Computed values

Formula	Case	Method	Shortest Sr bond length at the most stable site at the domain wall [Å]	Bader charge on Sr at the lowest-energy domain-wall site [e]	Minimum Sr bond length in the lower-energy domain [Å]	Q_B(Sr), lower-energy domain [e]
substitutional Sr on the Hf site at the 90° head-to-tail (011) domain wall of orthorhombic Pca2_1 HfO₂	b↔c twin, operation (a,c,b), charge state -2, defect at (0, 0, 0) in the nonpolar parent cell, one defect per 74 Å² of domain wall	r²SCAN+rVV10	2.25	1.58	2.24	1.58